DFT results

Zn4MgS4Te (#160), Sb_S (site 3 of 4), 1 of 16 replaced | PBEsol+D3(BJ) (remark: doubtful) | total magnetic moment per cell 0.000 Bohr magnetons | largest atomic spin magnetic moment 0.000 Bohr magnetons